Computed values

| Crystal | Symmetry | Method | Remark | Energy of mixing from ZrCo6Ge6 and ZrCo6Si6 in the P6/mmm structure [meV/atom] |
|---|---|---|---|---|
| ZrCo$_{6}$Si$_{2}$Ge$_{4}$ | P$\bar{6}$m2 | r2SCAN+rVV10 | doubtful: it includes the strain energy of another functional's geometry | -0.964 |